Calculations on the H interstitial next to N at a substitutional site (H(i)–N(C)) in cubic diamond (C) (charge 0, C3v symmetry, atom: the defect's H, with 1 C and 1 N as neighbours) with r2SCAN meta-GGA yield a bond angle C-H-N of 179 degrees.